Computed values

We ran OFR2 on NaAgLiRhH6 [P3m1] and found that its formation energy is -0.22 eV/atom. We ran PET-MAD-S 1.6+D3(BJ) (machine-learned potential) on Ga2Se5 [No. 87] and found that its bulk modulus is 29 GPa. We ran PBEsol+DMFT on Nb3S3SeTe2 [No. 8] and found that its largest lasting moment of a d shell in the paramagnet is 0.242 μB, its largest instantaneous moment of a d shell is 1.718 μB and its mass enhancement of the quasiparticles is 1.148. We ran r²SCAN on TaRb2F4 [No. 69] and found that its volume is 18.7 Å³/atom. We ran HSE on ordered Mg0.5Cd0.5Se [No. 160] (remark: doubtful: it includes the strain energy of another functional's geometry) and found that its energy relative to the P-4m2 structure is 2.16 meV/atom. We ran PBE0 on NbLa2KO6 [No. 12] (remark: without LO-TO splitting) and found that its highest zone-center phonon is 813 cm-1. We ran r²SCAN on PtPdSc2Ca [No. 63] and found that its density of states within about 0.2 eV of the Fermi level is 0.685 states/eV per atom. When Zn3Cd2MgS6 [No. 156] is calculated with PET-MAD-S 1.6 (machine-learned potential) (remark: without LO-TO splitting), the highest zone-center phonon is 398 cm-1. When ordered In0.4Al0.6P [No. 119] is calculated with TM, the hole mass (harmonic mean over directions) is 0.306 m_e. We ran GGA-PBEsol on wurtzite Si0.5Ge0.5 [No. 186] (under 2 GPa) and found that its volume is 20.7 Å³/atom. We ran r²SCAN on Ba2SeS5 [C2] and found that its volume is 29.2 Å³/atom. When Ba3CaIr2Ag2N2 [Fmmm] is calculated with r²SCAN, the mean distance from Ca to its 2 nearest neighbours is 2.655 Å. We ran WC on CoIrMnGe [No. 216] (under 9 GPa) and found that its density of states within about 0.2 eV of the Fermi level is 0.265 states/eV per atom, its mean Fermi velocity is 5.733 10⁵ m/s, its spin polarisation near the Fermi level is 97.03 % and its largest spin moment on one atom is 3.223 μB. When Bi2MgO4 [No. 12] is calculated with GGA-PBEsol, the static dielectric constant is 29.0. We ran GFN1-xTB (tight binding) on SiC [P3m1] (+3% biaxial strain in the (11-20) plane) and found that its energy relative to the unstrained cell is 27.90 meV/atom and its mean in-plane stress, positive in tension is 12.68 GPa. When YLu5O9 [No. 157] is calculated with SevenNet-0 (machine-learned potential), the shear modulus (Hill average) is 38.08 GPa, the Young's modulus (Hill average) is 105.9 GPa, the elastic constant C11 is 262.2 GPa, the elastic constant C12 is 157.0 GPa, the elastic constant C13 is 113.1 GPa and the elastic constant C33 is 193.0 GPa.